## LaMoO4 (P4/nbm)
r²SCAN+U shifted to the HSE06 gap results
computed absorption onset relative to the band gap: 2.06 eV
lowest photon energy with direct absorption coefficient α$_{dir}$ ≥ 10 μm⁻¹: 4.08 eV
direct absorption coefficient at 589 nm: 0.22 per μm
ideal solar cell efficiency for a 0.5 μm thick absorber with direct absorption only: 6.1 %

## ZrP2S6 (P42/m)
r²SCAN shifted to the HSE06 gap results
computed absorption onset relative to the band gap: 0.35 eV
lowest photon energy with direct absorption coefficient α$_{dir}$ ≥ 10 μm⁻¹: 2.98 eV
direct absorption coefficient at 589 nm: 0.00 per μm
ideal solar cell efficiency for a 0.5 μm thick absorber with direct absorption only: 5.5 %

## MoTeS (R3m)
r²SCAN+rVV10 shifted to the HSE06 gap results
computed absorption onset relative to the band gap: 0.90 eV
lowest photon energy with direct absorption coefficient α$_{dir}$ ≥ 10 μm⁻¹: 1.86 eV
direct absorption coefficient at 589 nm: 19 per μm
ideal solar cell efficiency for a 0.5 μm thick absorber with direct absorption only: 10.7 %

## hexagonal digallium triselenide (Ga$_{2}$Se$_{3}$) (P6$_{1}$22, no. 178)
r²SCAN+rVV10 shifted to the HSE06 gap results
computed absorption onset relative to the band gap: 0.48 eV
lowest photon energy with direct absorption coefficient α$_{dir}$ ≥ 10 μm⁻¹: 3.22 eV
direct absorption coefficient at 589 nm: 0.00 per μm
ideal solar cell efficiency for a 0.5 μm thick absorber with direct absorption only: 11.1 %

## Na2PbO3 (C2/m)
r²SCAN shifted to the HSE06 gap results
computed absorption onset relative to the band gap: 0.29 eV
lowest photon energy with direct absorption coefficient α$_{dir}$ ≥ 10 μm⁻¹: 3.38 eV
direct absorption coefficient at 589 nm: 0.00 per μm
ideal solar cell efficiency for a 0.5 μm thick absorber with direct absorption only: 5.7 %

## tetragonal K$_{2}$VBr$_{2}$Cl$_{4}$ (I4/m, no. 87)
r²SCAN+U+rVV10 shifted to the HSE06 gap results
computed absorption onset relative to the band gap: 0.36 eV
lowest photon energy with direct absorption coefficient α$_{dir}$ ≥ 10 μm⁻¹: 2.78 eV
direct absorption coefficient at 589 nm: 0.00 per μm
ideal solar cell efficiency for a 0.5 μm thick absorber with direct absorption only: 11.6 %

## monoclinic K$_{3}$NaAg$_{2}$Sb$_{2}$ (Pm, no. 6)
r²SCAN+rVV10 shifted to the HSE06 gap results
computed absorption onset relative to the band gap: 0.43 eV
lowest photon energy with direct absorption coefficient α$_{dir}$ ≥ 10 μm⁻¹: 2.14 eV
direct absorption coefficient at 589 nm: 7.7 per μm
ideal solar cell efficiency for a 0.5 μm thick absorber with direct absorption only: 18.4 %

## monoclinic LiNiPaS$_{3}$ (P2$_{1}$/m, no. 11)
r²SCAN shifted to the HSE06 gap results
computed absorption onset relative to the band gap: 0.13 eV
lowest photon energy with direct absorption coefficient α$_{dir}$ ≥ 10 μm⁻¹: 1.12 eV
direct absorption coefficient at 589 nm: 38 per μm
ideal solar cell efficiency for a 0.5 μm thick absorber with direct absorption only: 18.9 %